Within r²SCAN+D3(BJ), CaMgYWO₆ in Cm is found to have a density of states within about 0.2 eV of the Fermi energy of 0.432 states/eV per atom. Within DFT (PBEsol), VCrIr₃Mn₃ in P6̄m2 ([112̄0] axis strained uniaxially by -2%) is found to have a density of states within about 0.2 eV of the Fermi energy of 1.261 states/eV per atom, an E(ε) − E(0) of 7.199 meV per atom and a stress along the uniaxial loading direction (positive for tension) of -9.720 GPa. Ba₂Zn₄Al₂SiGe in Amm2 was studied in DFT (r2SCAN), where its density of states within about 0.2 eV of the Fermi energy equals 0.349 states/eV per atom. ZrPdSn in P6₃/mmc was studied in r²SCAN+rVV10, where its density of states within about 0.2 eV of the Fermi energy equals 0.666 states/eV per atom and its energy relative to the F4̄3m phase equals 147.4 meV per atom. Within r²SCAN+rVV10, NbMoN in P4/nmm (+1% biaxial strain in the (001) plane) is found to have a density of states within about 0.2 eV of the Fermi energy of 0.311 states/eV per atom, an E(ε) − E(0) of 5.064 meV per atom and a ⟨σ∥⟩ (tension positive) of 6.549 GPa. Zn₂SeTe in P4/mmm was studied in DFT (r2SCAN), where its density of states within about 0.2 eV of the Fermi energy equals 0.353 states/eV per atom and its avg. Fermi velocity vF equals 5.048 10⁵ m/s. TiZrTaSe₆ in P3m1 ((0001) in-plane biaxial strain of +0.75%) was studied in DFT (LDA), where its density of states within about 0.2 eV of the Fermi energy equals 0.424 states/eV per atom, its E(ε) − E(0) equals 1.042 meV per atom and its ⟨σ∥⟩ (tension positive) equals 1.113 GPa. Within SG4, Cu₂HgSnSeTe₃ in Cm is found to have a density of states within about 0.2 eV of the Fermi energy of 0.083 states/eV per atom.